Formula & System & Theory & Remark & Result \\
\hline
a 2-atom Rh cluster on Ti(0001) & lowest form found, unreacted with the surface & r²SCAN+rVV10 & this method missed its lab check; the slab's magnetism may be an artefact & energy released per atom when isolated adatoms aggregate into the cluster (positive if exothermic) 0.17 eV; energy cost of splitting off one atom as an isolated adatom 0.35 eV; E_form per atom (vs. bulk metal) -0.70 eV; per-atom atomization energy of the supported cluster, to free atoms and the bare surface 6.48 eV \\
0.25 ML O(hcp)/Ru(0001)-(2×2) & intact adsorbed CoCp2, surface concentration Γ = 0.99 nm⁻² & r²SCAN on r²SCAN+rVV10 geometries & - & adsorbate-modified work function 2.85 eV \\